Calculated properties

| Formula | Space group | Theory | Result |
|---|---|---|---|
| Y₂MoO₅ | Pnma, #62 | r2SCAN+U | one-dimensional rms displacement of Y atoms at 298 K 0.059 Å; one-dimensional rms displacement of Mo atoms at 298 K 0.048 Å; one-dimensional rms displacement of O atoms at 298 K 0.069 Å |
| WNiP₂ | P6₃/mmc, #194 | r2SCAN meta-GGA | one-dimensional rms displacement of W atoms at 298 K 0.054 Å; one-dimensional rms displacement of Ni atoms at 298 K 0.070 Å; one-dimensional rms displacement of P atoms at 298 K 0.061 Å |
| BaCa2As2 | P-3m1 | r2SCAN+rVV10 | one-dimensional rms displacement of Ba atoms at 298 K 0.109 Å; one-dimensional rms displacement of Ca atoms at 298 K 0.107 Å; one-dimensional rms displacement of As atoms at 298 K 0.103 Å |
| BaCaGa4O8 | P-31m | r2SCAN meta-GGA | one-dimensional rms displacement of Ba atoms at 298 K 0.103 Å; one-dimensional rms displacement of Ca atoms at 298 K 0.079 Å; one-dimensional rms displacement of Ga atoms at 298 K 0.075 Å; one-dimensional rms displacement of O atoms at 298 K 0.122 Å |